| formula | symmetry | method | polycrystalline longitudinal elastic wave velocity vl [km/s] | transverse acoustic velocity vT in polycrystalline form [km/s] | Debye temperature derived from elastic moduli [K] | experimental value |
|---|---|---|---|---|---|---|
| Si6Sn5Ge | Cm, monoclinic | GFN1-xTB (tight binding) | 4.897 | 2.407 | 270.7 | - |
| Al2InB3Sb3As3 | Cm | PET-OMat-S (machine-learned potential) | 4.517 | 2.502 | 296.0 | - |
| aluminum nitride (AlN) | F-43m, cubic | PBEsol | 10.56 | 6.072 | 917.2 | AlN (P63mc): longitudinal speed of sound 11.27 km/s, transverse speed of sound 6280 m/s (ceramic); AlN (wurtzite, P63mc): Debye temperature 962 K (for T < 300 K) |
| InGa3As2Sb2 | Fmm2, orthorhombic | PBE | 4.082 | 2.365 | 256.6 | - |